Q: What does vdW-DF-C09 give for Sn2GeSiO8 (Pmmm) (+1.6% uniaxial strain parallel to [100])?
A: The directional harmonic mean hole mass ⟨1/m_h*⟩⁻¹ is 1.626 m₀.

Task: estimate the DFT (PBEsol) result for LaYH6O6 (P-6).
Answer: directional harmonic mean hole mass ⟨1/m_h*⟩⁻¹ 0.985 m₀